When the reaction SiHCl(g) + H* → SiH2Cl* (insertion in a surface bond) at a surface Si atom at a step's edge on H-terminated Si(001)-(2×1) stepped surface whose SB step edges are not rebonded (slab model with a 4.73 nm² lateral cell) is calculated with r2SCAN+rVV10, the difference in zero-point energy between the transition state and the adsorbed state is -0.02 eV, the zero-point correction to ETS, with the separated reactants as the zero of energy is 0.04 eV, the ZPE shift of the initial-state adsorption energy (before reaction) is 0.06 eV and the ΔZPE of reaction (separated reactants → product) is 0.12 eV. We ran r2SCAN+rVV10 on the reaction N-H* + SiCl4 → N-SiCl3* + HCl (first ligand exchange) on SiO₂(101) (α-cristobalite, 4.9 NH₂/nm²) (simulation box cross-sectional area: 1.63 nm2) (remark: the surface is metastable, as it has a lower form) and found that its ZPE(TS) − ZPE(adsorbed reactants) is -0.05 eV, its ΔZPE‡ relative to the separated reactants is 0.02 eV, its ZPE(adsorbed pre-reaction complex) − ZPE(separated reactants) is 0.07 eV and its ΔE_ZPE of reaction, separated products minus separated reactants is -0.14 eV.